Computed values

Formula; Symmetry; Case; Method; Remark; Result
RuPd5; P-62m; -; MACE-MPA-0 (machine-learned potential); without LO-TO splitting; highest phonon wavenumber at q = 0 (without LO–TO splitting) 176 1/cm
Al4 As3 Sb1; Pm-3m; -; r2SCAN meta-GGA; -; "DOS within ~0.4 eV of EF 0.390 states/eV per atom; largest normal-mode wavenumber at the simulation cell's Brillouin-zone center 304.3 1/cm"
Ga2 S2 Se1; Cc; ε_biax = -3% in the (001) plane, all other strains zero; rSCAN; -; "strain energy per atom 12.92 meV per atom; direction-averaged in-plane stress σip (positive for tension) -2.989 GPa"
Al7 Au1 Ba2; P-4m2; -; r2SCAN meta-GGA; doubtful; e-ph resistivity at room temperature (I ∥ ab) 46.74 μΩ-cm